Computed values

| Crystal | Space group | Case | Theory | Configurational energy relative to the ordered Pm structure containing 100% unlike pairs [meV per atom] |
|---|---|---|---|---|
| InGaTeS | Cm, no. 8 | Cm order with 50% unlike pairs | r2SCAN+D3(BJ) | 33.48 |